Simulation summary

compound & space group & system & method & transition level above valence band (+1/-1) [eV] & transition level below conduction band (+1/-1) [eV] \\
\hline
Y$_{2}$S$_{3}$ & No. 62 & H interstitial & DFT-HSE06 & 1.25 & 0.21 \\